Relaxed structures from a DFT study of Co on Al's site in Al2O3 (R-3c)

They can include metastable forms and reference structures, such as a clean host or a free molecule. Learned potentials proposed many of the starting structures, and made any amorphous part.

A periodic cell (Al75CoO114), relaxed in HSE06:
190
Lattice="4.7596 10.9917 -4.3321 7.1393 -9.6178 -4.3321 -11.8989 -1.374 -4.3321" pbc="T T T"
Al 0.002 -0.001 -11.08
Al 0.004 -2.751 -10.596
Al -2.376 1.374 -10.59
Al 2.383 1.373 -10.592
O -0.922 -4.128 -9.759
O -0.718 -1.26 -9.764
O 1.464 -0.001 -9.751
O -0.719 1.267 -9.761
O -3.111 -5.384 -9.749
O -3.108 -2.857 -9.748
O 1.652 -2.86 -9.748
O 4.033 -1.262 -9.746
O -3.302 -0.003 -9.747
O 6.218 0.001 -9.747
O 4.033 1.262 -9.746
O -3.108 2.858 -9.748
O 1.653 2.856 -9.748
O -0.924 4.119 -9.748
O -3.112 5.38 -9.747
Al -4.763 -5.498 -8.904
Al 0 -5.496 -8.906
Al -2.358 -1.371 -8.919
Al 2.383 -1.376 -8.905
Al 7.139 -1.374 -8.904
Al 0.001 2.748 -8.907
Al 4.76 2.748 -8.904
Al -4.759 2.752 -8.904
Al -2.386 6.865 -8.903
Al -4.76 -8.245 -8.425
Al -2.384 -4.132 -8.435
Al 2.38 -4.122 -8.423
Al -4.758 0.014 -8.423
Al 0.019 0.006 -8.436
Al 4.761 0.001 -8.422
Al 9.519 0 -8.428
Al -2.379 4.121 -8.423
Al 2.379 4.115 -8.424
Al -4.759 8.244 -8.427
O -3.834 -9.62 -7.587
O -6.411 -8.356 -7.583
O -1.651 -8.357 -7.581
O -4.032 -6.761 -7.582
O 0.727 -6.757 -7.58
O -6.218 -5.499 -7.583
O -1.459 -5.498 -7.583
O 3.302 -5.493 -7.578
O -4.032 -4.238 -7.582
O 0.73 -4.235 -7.581
O 5.489 -4.232 -7.58
O -1.617 -2.652 -7.632
O -6.406 -2.638 -7.577
O 3.109 -2.635 -7.58
O 7.869 -2.635 -7.58
O -3.83 -1.381 -7.558
O 0.926 -1.371 -7.584
O 5.683 -1.371 -7.577
O 10.442 -1.374 -7.586
O -6.406 -0.112 -7.578
O -1.638 -0.077 -7.635
O 3.111 -0.112 -7.58
O 7.868 -0.112 -7.58
O -4.03 1.49 -7.582
O 0.736 1.489 -7.585
O 5.491 1.484 -7.577
O 10.247 1.486 -7.585
O -6.217 2.748 -7.581
O 3.305 2.746 -7.58
O 8.063 2.748 -7.58
O -1.454 2.75 -7.583
O -4.032 4.011 -7.583
O 0.73 4.008 -7.58
O 5.489 4.009 -7.579
O -6.409 5.608 -7.584
O -1.654 5.605 -7.577
O 3.108 5.603 -7.581
O -3.838 6.87 -7.582
O 0.919 6.861 -7.567
O -6.408 8.131 -7.588
O -1.653 8.13 -7.578
O -4.029 9.729 -7.582
Al -7.141 -6.871 -6.739
Al -2.38 -6.872 -6.738
Al 2.378 -6.866 -6.736
Al -4.762 -2.766 -6.715
Al -0.001 -2.746 -6.744
Al 4.76 -2.747 -6.737
Al 9.522 -2.748 -6.744
Al -7.139 1.375 -6.737
Al -2.376 1.374 -6.739
Al 2.382 1.374 -6.738
Al 7.143 1.374 -6.739
Al -4.758 5.496 -6.739
Al -0.003 5.491 -6.734
Al 4.759 5.493 -6.738
Al -2.379 9.618 -6.738
Al 2.38 -9.615 -6.257
Al -4.761 -5.502 -6.256
Al -0.002 -5.495 -6.259
Al 4.758 -5.495 -6.257
Al -7.137 -1.376 -6.254
Co -2.392 -1.384 -6.282
Al 2.38 -1.372 -6.257
Al 7.142 -1.375 -6.256
Al -9.52 2.747 -6.258
Al -4.757 2.749 -6.255
Al 0.002 2.749 -6.26
Al 4.761 2.747 -6.256
Al -2.379 6.87 -6.256
Al 2.376 6.868 -6.254
Al 7.139 6.869 -6.258
O 4.031 -9.729 -5.416
O 1.65 -8.131 -5.411
O 6.41 -8.132 -5.417
O -0.921 -6.871 -5.415
O 3.836 -6.868 -5.413
O -3.11 -5.621 -5.413
O 1.649 -5.606 -5.414
O 6.41 -5.608 -5.415
O -5.504 -4.025 -5.412
O -0.732 -4.01 -5.418
O 4.03 -4.008 -5.415
O -3.335 -2.817 -5.401
O -8.063 -2.749 -5.415
O 1.452 -2.744 -5.415
O 6.217 -2.748 -5.414
O -10.248 -1.486 -5.419
O -5.487 -1.491 -5.411
O -0.723 -1.485 -5.418
O 4.032 -1.485 -5.413
O -7.868 0.111 -5.415
O 1.65 0.113 -5.415
O 6.422 0.11 -5.399
O -3.131 0.176 -5.403
O -10.442 1.374 -5.416
O -5.688 1.378 -5.413
O -0.921 1.378 -5.42
O 3.84 1.373 -5.413
O -7.871 2.636 -5.415
O 1.653 2.635 -5.415
O 6.413 2.636 -5.413
O -3.107 2.656 -5.416
O -5.488 4.235 -5.416
O -0.726 4.235 -5.413
O 4.032 4.232 -5.415
O -3.303 5.5 -5.413
O 1.458 5.494 -5.41
O 6.216 5.496 -5.416
O -0.73 6.758 -5.411
O 4.03 6.757 -5.416
O 1.65 8.357 -5.415
O 6.41 8.355 -5.42
O 3.836 9.618 -5.42
Al 4.759 -8.243 -4.574
Al -2.379 -4.139 -4.567
Al 2.378 -4.121 -4.574
Al -9.519 -0.001 -4.575
Al -4.766 0.002 -4.572
Al -0.006 0.011 -4.573
Al 4.763 -0.001 -4.568
Al -2.379 4.128 -4.572
Al 2.381 4.12 -4.572
Al 4.76 8.244 -4.577
Al 2.38 -6.87 -4.09
Al -4.762 -2.758 -4.081
Al -0.006 -2.756 -4.087
Al 4.76 -2.748 -4.09
Al -7.141 1.376 -4.091
Al -2.388 1.383 -4.091
Al 2.381 1.373 -4.091
Al 0.002 5.496 -4.089
Al 4.76 5.495 -4.091
O 3.107 -2.86 -3.25
O -4.03 -1.262 -3.253
O 0.725 -1.263 -3.254
O -1.459 0.003 -3.253
O 0.728 1.263 -3.25
O 3.108 5.382 -3.251
O 3.107 -5.384 -3.249
O 0.921 -4.124 -3.25
O -1.655 -2.863 -3.25
O -6.218 0 -3.249
O 3.305 -0.001 -3.249
O -4.036 1.267 -3.24
O -1.652 2.862 -3.248
O 3.109 2.859 -3.249
O 0.923 4.121 -3.248
Al -2.381 -1.373 -2.412
Al 2.378 -1.374 -2.409
Al -0.001 2.748 -2.407
Al -0.002 0 -1.928

A periodic cell (Al75CoO114, charge -1, net moment 3 μB), relaxed in HSE06:
190
Lattice="4.7596 10.9917 -4.3321 7.1393 -9.6178 -4.3321 -11.8989 -1.374 -4.3321" pbc="T T T"
Al -0.002 -0.001 -11.078
Al -0.004 -2.747 -10.591
Al -2.377 1.368 -10.587
Al 2.382 1.373 -10.593
O -3.111 -5.389 -9.752
O -0.917 -4.141 -9.777
O -3.105 -2.862 -9.76
O -0.721 -1.256 -9.77
O -3.307 -0.003 -9.76
O 1.466 0 -9.753
O -0.71 1.278 -9.781
O 1.649 -2.858 -9.749
O 4.031 -1.26 -9.747
O 6.217 0.002 -9.748
O 4.032 1.263 -9.748
O -3.108 2.856 -9.748
O 1.655 2.854 -9.749
O -0.925 4.12 -9.748
O -3.117 5.375 -9.744
Al -4.759 -5.496 -8.901
Al 0 -5.494 -8.907
Al -2.366 -1.371 -8.863
Al 2.38 -1.374 -8.902
Al 7.139 -1.373 -8.905
Al -4.76 2.747 -8.901
Al -0.001 2.747 -8.908
Al 4.759 2.749 -8.905
Al -2.391 6.862 -8.904
Al -4.76 -8.246 -8.425
Al -2.379 -4.128 -8.436
Al 2.374 -4.119 -8.418
Al -4.757 0 -8.426
Al 0.01 0.008 -8.439
Al 4.762 0.001 -8.424
Al 9.518 0 -8.433
Al -2.38 4.115 -8.418
Al 2.377 4.118 -8.426
Al -4.76 8.246 -8.425
O -1.603 -2.681 -7.664
O -1.627 -0.042 -7.673
O -3.832 -9.621 -7.59
O -6.413 -8.355 -7.587
O -1.65 -8.357 -7.583
O -4.033 -6.765 -7.582
O 0.727 -6.756 -7.581
O -6.22 -5.503 -7.585
O -1.46 -5.505 -7.588
O 3.301 -5.486 -7.572
O -4.034 -4.245 -7.587
O 0.728 -4.233 -7.579
O 5.49 -4.231 -7.579
O -6.406 -2.636 -7.578
O 3.114 -2.634 -7.583
O 7.868 -2.637 -7.583
O -3.869 -1.381 -7.616
O 0.932 -1.369 -7.586
O 5.683 -1.373 -7.582
O 10.443 -1.375 -7.592
O -6.413 -0.108 -7.585
O 3.114 -0.11 -7.581
O 7.867 -0.112 -7.588
O -4.037 1.494 -7.585
O 0.741 1.491 -7.589
O 5.49 1.488 -7.583
O 10.247 1.487 -7.592
O -1.456 2.75 -7.581
O 3.305 2.747 -7.582
O 8.061 2.749 -7.584
O -6.221 2.751 -7.582
O -4.036 4.015 -7.585
O 0.728 4.007 -7.58
O 5.487 4.012 -7.58
O -6.409 5.609 -7.587
O -1.659 5.601 -7.571
O 3.107 5.601 -7.581
O -3.84 6.871 -7.581
O -6.408 8.132 -7.589
O -1.652 8.128 -7.577
O -4.027 9.729 -7.582
O 0.913 6.85 -7.549
Al -7.14 -6.873 -6.736
Al -2.382 -6.871 -6.739
Al 2.376 -6.862 -6.733
Al -4.73 -2.742 -6.723
Al -0.029 -2.728 -6.737
Al 4.761 -2.745 -6.735
Al 9.521 -2.745 -6.742
Al -2.378 1.341 -6.737
Al -7.138 1.375 -6.738
Al 2.382 1.373 -6.738
Al 7.144 1.372 -6.738
Al -4.762 5.496 -6.736
Al -0.005 5.487 -6.731
Al 4.757 5.498 -6.741
Al -2.375 9.618 -6.741
Al 2.382 -9.612 -6.263
Al -4.764 -5.491 -6.253
Al -0.003 -5.488 -6.261
Al 4.76 -5.496 -6.257
Al -7.13 -1.378 -6.259
Co -2.387 -1.38 -6.262
Al 2.375 -1.38 -6.255
Al 7.146 -1.371 -6.254
Al -9.52 2.747 -6.259
Al -4.749 2.748 -6.253
Al -0.004 2.743 -6.262
Al 4.761 2.748 -6.258
Al -2.38 6.872 -6.257
Al 2.372 6.868 -6.26
Al 7.136 6.868 -6.259
O 4.031 -9.729 -5.417
O 1.648 -8.131 -5.408
O 6.412 -8.132 -5.417
O -0.92 -6.871 -5.417
O 3.837 -6.865 -5.409
O -3.112 -5.629 -5.412
O 1.65 -5.61 -5.412
O 6.412 -5.608 -5.416
O -5.532 -4.035 -5.416
O -0.733 -4.017 -5.416
O 4.037 -4.011 -5.412
O -3.385 -2.864 -5.374
O 1.481 -2.763 -5.416
O -8.066 -2.747 -5.413
O 6.219 -2.747 -5.416
O -10.246 -1.484 -5.413
O -5.492 -1.484 -5.413
O -0.645 -1.502 -5.384
O 4.033 -1.486 -5.414
O -7.868 0.11 -5.417
O 1.661 0.116 -5.413
O 6.403 0.114 -5.427
O -3.148 0.234 -5.379
O -10.441 1.373 -5.417
O -5.694 1.383 -5.413
O -0.915 1.378 -5.418
O 3.84 1.376 -5.415
O -7.872 2.635 -5.416
O 1.652 2.637 -5.417
O 6.409 2.639 -5.417
O -3.106 2.683 -5.417
O -5.488 4.236 -5.415
O -0.725 4.236 -5.411
O 4.03 4.232 -5.416
O -3.305 5.507 -5.411
O 1.459 5.492 -5.406
O 6.214 5.494 -5.417
O -0.733 6.757 -5.407
O 4.029 6.756 -5.417
O 1.649 8.356 -5.416
O 6.412 8.353 -5.413
O 3.837 9.617 -5.419
Al 4.759 -8.244 -4.574
Al -2.385 -4.13 -4.576
Al 2.384 -4.123 -4.573
Al -9.517 0 -4.575
Al -4.755 0.003 -4.58
Al -0.005 -0.003 -4.581
Al 4.763 -0.001 -4.571
Al -2.38 4.134 -4.572
Al 2.38 4.119 -4.573
Al 4.759 8.244 -4.576
Al 2.379 -6.871 -4.09
Al -4.755 -2.769 -4.093
Al 0.002 -2.739 -4.099
Al 4.765 -2.745 -4.085
Al -7.137 1.376 -4.093
Al -2.397 1.383 -4.099
Al 2.38 1.371 -4.093
Al 0.003 5.496 -4.089
Al 4.759 5.496 -4.093
O -4.034 -1.261 -3.25
O 3.108 2.858 -3.25
O 3.106 5.381 -3.254
O 3.107 -5.386 -3.248
O 0.923 -4.121 -3.248
O -1.654 -2.867 -3.247
O 3.114 -2.862 -3.243
O 0.741 -1.262 -3.231
O -6.22 0.002 -3.248
O -1.455 0.005 -3.249
O 3.305 -0.001 -3.249
O -4.041 1.277 -3.222
O 0.731 1.263 -3.249
O -1.653 2.863 -3.246
O 0.921 4.119 -3.248
Al -2.381 -1.374 -2.424
Al 2.384 -1.374 -2.404
Al -0.002 2.745 -2.409
Al 0.001 -0.004 -1.933

A periodic cell (Al75CoO114, charge -1, net moment 3 μB), relaxed in HSE06:
190
Lattice="4.7596 10.9917 -4.3321 7.1393 -9.6178 -4.3321 -11.8989 -1.374 -4.3321" pbc="T T T"
Al -0.003 -0.002 -11.074
Al -0.006 -2.745 -10.588
Al -2.379 1.366 -10.588
Al 2.381 1.372 -10.592
O -3.111 -5.39 -9.753
O -0.917 -4.142 -9.777
O -3.103 -2.865 -9.765
O -0.726 -1.256 -9.765
O -3.308 -0.001 -9.765
O 1.464 0 -9.753
O 6.218 0.002 -9.752
O -0.714 1.276 -9.777
O 4.032 1.263 -9.75
O 1.649 -2.858 -9.75
O 4.032 -1.259 -9.749
O -3.108 2.856 -9.75
O 1.654 2.853 -9.749
O -0.925 4.12 -9.749
O -3.117 5.375 -9.745
Al -4.757 -5.497 -8.903
Al 0 -5.493 -8.908
Al -2.379 -1.374 -8.851
Al 2.38 -1.373 -8.903
Al 7.14 -1.374 -8.907
Al -4.76 2.747 -8.903
Al -0.002 2.746 -8.908
Al 4.759 2.749 -8.906
Al -2.392 6.862 -8.906
Al -4.759 -8.246 -8.425
Al -2.377 -4.125 -8.435
Al 2.377 -4.118 -8.42
Al -4.762 -0.001 -8.435
Al 0.002 0.003 -8.435
Al 4.762 0.001 -8.425
Al 9.52 0 -8.431
Al -2.381 4.116 -8.42
Al 2.377 4.116 -8.426
Al -4.761 8.246 -8.423
O -1.606 -2.68 -7.657
O -3.896 -1.39 -7.657
O -1.634 -0.052 -7.657
O -3.833 -9.62 -7.588
O -6.412 -8.357 -7.587
O -1.651 -8.357 -7.583
O -4.032 -6.765 -7.583
O 0.727 -6.755 -7.581
O -6.219 -5.504 -7.587
O -1.459 -5.505 -7.588
O 3.302 -5.486 -7.573
O -4.034 -4.247 -7.588
O 0.73 -4.235 -7.582
O 5.492 -4.232 -7.582
O -6.411 -2.637 -7.582
O 3.117 -2.635 -7.587
O 7.869 -2.637 -7.587
O 0.936 -1.371 -7.588
O 5.684 -1.375 -7.587
O 10.443 -1.375 -7.592
O -6.417 -0.106 -7.588
O 3.116 -0.11 -7.583
O 7.868 -0.113 -7.592
O -4.039 1.495 -7.588
O 0.738 1.488 -7.588
O 5.489 1.49 -7.588
O 10.248 1.487 -7.592
O -1.456 2.749 -7.582
O 3.304 2.747 -7.583
O 8.061 2.748 -7.587
O -6.221 2.753 -7.583
O -4.036 4.016 -7.587
O 0.728 4.006 -7.581
O 5.487 4.012 -7.581
O -6.41 5.609 -7.587
O -1.659 5.602 -7.573
O 3.108 5.601 -7.582
O -3.84 6.871 -7.582
O 0.914 6.851 -7.553
O -6.409 8.133 -7.587
O -1.653 8.129 -7.579
O -4.027 9.73 -7.581
Al -7.138 -6.874 -6.737
Al -2.382 -6.871 -6.739
Al 2.376 -6.861 -6.733
Al -4.733 -2.737 -6.742
Al -0.022 -2.732 -6.742
Al 4.764 -2.746 -6.737
Al 9.52 -2.745 -6.742
Al -2.382 1.346 -6.742
Al -7.138 1.377 -6.739
Al 2.383 1.371 -6.739
Al 7.143 1.371 -6.742
Al -4.763 5.497 -6.737
Al -0.005 5.487 -6.733
Al 4.758 5.498 -6.741
Al -2.376 9.618 -6.741
Al 2.383 -9.611 -6.262
Al -4.765 -5.489 -6.255
Al -0.002 -5.488 -6.262
Al 4.763 -5.497 -6.258
Al -7.13 -1.376 -6.262
Al 2.378 -1.383 -6.255
Al 7.147 -1.37 -6.256
Al -9.52 2.748 -6.26
Al -4.75 2.75 -6.255
Al -0.005 2.741 -6.262
Al 4.762 2.749 -6.26
Al -2.379 6.872 -6.258
Al 2.373 6.869 -6.262
Al 7.138 6.868 -6.258
Co -2.379 -1.374 -6.154
O 4.033 -9.73 -5.419
O 1.648 -8.132 -5.409
O 6.413 -8.134 -5.42
O -0.921 -6.871 -5.417
O 3.839 -6.866 -5.411
O -3.111 -5.629 -5.413
O 1.651 -5.613 -5.413
O 6.414 -5.61 -5.417
O -5.534 -4.034 -5.419
O -0.73 -4.015 -5.417
O 4.044 -4.014 -5.413
O -3.391 -2.87 -5.378
O 1.501 -2.776 -5.419
O -8.065 -2.745 -5.413
O 6.221 -2.747 -5.418
O -10.245 -1.483 -5.409
O -5.491 -1.482 -5.417
O -0.578 -1.503 -5.378
O 4.034 -1.488 -5.417
O -7.869 0.111 -5.417
O 1.672 0.119 -5.413
O 6.392 0.117 -5.445
O -3.169 0.25 -5.378
O -10.44 1.372 -5.418
O -5.698 1.387 -5.413
O -0.917 1.375 -5.417
O 3.842 1.379 -5.417
O -7.874 2.637 -5.417
O 1.652 2.637 -5.417
O 6.408 2.641 -5.42
O -3.105 2.687 -5.419
O -5.487 4.237 -5.417
O -0.724 4.235 -5.413
O 4.03 4.233 -5.418
O -3.305 5.508 -5.413
O 1.459 5.492 -5.409
O 6.215 5.494 -5.417
O -0.732 6.757 -5.411
O 4.029 6.757 -5.42
O 1.651 8.356 -5.419
O 6.414 8.352 -5.411
O 3.837 9.616 -5.419
Al 4.761 -8.244 -4.575
Al -2.381 -4.136 -4.575
Al 2.393 -4.129 -4.574
Al -9.517 0 -4.574
Al -4.769 0.008 -4.575
Al 0.013 0.004 -4.575
Al 4.763 -0.001 -4.576
Al -2.379 4.136 -4.574
Al 2.38 4.12 -4.574
Al 4.76 8.243 -4.575
Al 2.379 -6.873 -4.091
Al -4.762 -2.771 -4.098
Al 0.022 -2.739 -4.098
Al 4.766 -2.747 -4.088
Al -7.141 1.379 -4.094
Al -2.397 1.387 -4.098
Al 2.387 1.373 -4.094
Al 0.004 5.496 -4.091
Al 4.758 5.497 -4.093
O -1.651 -2.862 -3.256
O -4.032 -1.261 -3.256
O -6.221 0.004 -3.25
O -1.455 0.001 -3.256
O 0.735 1.264 -3.25
O 3.109 2.86 -3.251
O 3.105 5.382 -3.256
O 3.109 -5.388 -3.249
O 0.927 -4.123 -3.247
O 3.118 -2.864 -3.241
O 0.75 -1.261 -3.221
O 3.306 0 -3.249
O -4.042 1.279 -3.221
O -1.651 2.863 -3.247
O 0.922 4.119 -3.249
Al -2.379 -1.374 -2.421
Al 2.391 -1.375 -2.401
Al 0 2.745 -2.409
Al 0.005 -0.006 -1.93
